Calculations on trigonal MoNbTi (P3m1, #156) with r2SCAN yield a bulk modulus B0 of 179 GPa.